Computed values

Within HISS, I6 Mn1 Na2 Sn1 in #146 is found to have a net spin moment of 0.50 μB per atom.
Bi2 Cd3 In2 Mg1 in #69 was studied in DFT-HSE06, where its calculated energy band gap equals 0.00 eV.
Ga3 In4 Sb7 in #160 was studied in PET-OMAD-S (machine-learned potential) (remark: without LO-TO splitting), where its top zone-centre optical mode equals 207 cm⁻¹.
Within DFT-HSE06, CuGeF6 in P-1 is found to have a net spin moment of 0.12 μB per atom.